formula  space group  system  theory  mean atomic volume [Å3/atom]
ZrVCu  Imma  -  PET-OMat-S (machine-learned potential)  16.0
Sc3ZrCu2  P4/mmm  (001) in-plane biaxial strain of +2.4%  vdW-DF3-opt2  19.1
SnPbSeTe  Pmc21  -  rVV10  32.3
Gd3RbTl2S6  C2/m  -  PET-OMat-S (machine-learned potential)  27.5